First-principles data

| Compound | Symmetry | Case | Theory | Remark | Substitution energy [eV] |
|---|---|---|---|---|---|
| tetragonal scheelite BiVO4 | I41/a | In_Bi, 1 in 4 | r2SCAN+rVV10 | - | -0.49 |
| Li2TaNbO6 | R3 | Sn substituting for Nb, 1 in 4 | LDA | doubtful: it includes the strain energy of another functional's geometry | 6.46 |
| CsO | Immm | S substituting for O, 1 in 16 | SevenNet-l3i5 (machine-learned potential) | - | -0.10 |
| γ-Ge3N4 | Fd-3m | Zr_Ge (6-fold site), 1 in 12 | PET-OMat-S (machine-learned potential) | - | -2.09 |
| AlN | - | Si_Al in a sheet, 1 in 16 | PET-OMat-S (machine-learned potential) | - | 0.32 |
| trigonal Ta6C2N | P312 | Se_C (site 1 of 2), 1 in 6 | r2SCAN | - | 4.35 |
| trigonal CdZn3S3Te | P3m1 | Cl_Te, 1 in 4 | PBEsol | - | 0.07 |
| triclinic Li2Ga2AlGe | P1 | Pb_Ga (site 3 of 4), 1 in 8 | PBEsol | - | 0.49 |
| trigonal SnGeSi | P3m1 | Bi_Ge (next to 1 Ge and 3 Sn), 1 in 8 | PBE+D3(BJ) | - | 1.01 |
| trigonal La2Pd5Au5 | P-3m1 | Y_La, 1 in 6 | r2SCAN | doubtful: it includes the strain energy of another functional's geometry | 0.42 |
| W2B | I4/mcm | V substituting for W, 1 in 16 | LDA | doubtful: it includes the strain energy of another functional's geometry | -0.71 |
| trigonal NiCuAl3 | P-3m1 | Au_Cu, 1 in 6 | LDA | doubtful: it includes the strain energy of another functional's geometry | -0.21 |
| orthorhombic InCrO2Cl2 | Pmm2 | Sn_Cr, 1 in 4 | LDA | doubtful: it includes the strain energy of another functional's geometry | 1.31 |
| trigonal In3PAs2 | P3m1 | S_P, 1 in 4 | PBE+D3(BJ) | doubtful: it includes the strain energy of another functional's geometry | -0.27 |
| tetragonal HgBa2CuO4 | P4/mmm | Sb_Hg, 1 in 4 | r2SCAN | doubtful: it includes the strain energy of another functional's geometry | -0.51 |
| monoclinic Sn2GeSiO8 | C2/m | Bi_Sn, 1 in 6 | rSCAN | doubtful: it includes the strain energy of another functional's geometry | 4.00 |
| luzonite-type In0.25Ga0.75N | - | Eu_In, 1 in 4 | SevenNet-l3i5 (machine-learned potential) | - | -0.26 |
| trigonal In2GaAlP4 | P3m1 | Sn_Al, 1 in 4 | PBE | doubtful: it includes the strain energy of another functional's geometry | 1.79 |
| trigonal Pd2Si | P31m | Al_Si (site 2 of 2), 1 in 9 | PET-OMAD-S (machine-learned potential) | - | 0.07 |
| CSi5 | C2/m | As substituting for C, 1 in 6 | LDA | doubtful: it includes the strain energy of another functional's geometry | -0.70 |
| tetragonal Ru3IrNi2Al6 | P4mm | Zn_Ni (site 2 of 2), 1 in 4 | PBEsol | - | 1.18 |
| rhombohedral Cd2TiSnO6 | R3 | Sb_Cd (site 1 of 2), 1 in 8 | SCAN | doubtful: it includes the strain energy of another functional's geometry | 2.05 |
| rhombohedral NaLiTaNbO6 | R3 | Ca_Na, 1 in 4 | PBEsol | doubtful: it includes the strain energy of another functional's geometry | -1.99 |
| trigonal Hf2Si3C5 | P3m1 | Zr_Hf (site 1 of 2), 1 in 8 | PBEsol | - | 0.27 |